Calculated properties

InGaTe2 (space group Pm, no. 6) was studied in HSE06+D3, where its calculated band gap equals 0.67 eV.

wolframite InTaO4 (space group P2/c) was studied in Boltzmann equation in r2SCAN, where its wave-like tunneling fraction of the lattice thermal conductivity at 300 K from the Boltzmann transport equation with r2SCAN equals 2.60 %, its κ_L,max/κ_L,min at 300 K (r2SCAN, BTE) equals 1.68, its worst-direction phonon thermal conductivity k_ph at 300 K (Boltzmann transport, r2SCAN) equals 9.54 W/(m·K), its mean relative phonon linewidth at 300 K (r2SCAN) equals 1.4 % and its average lattice thermal conductivity at 300 K from the Boltzmann transport equation with r2SCAN equals 12.76 W/(m·K).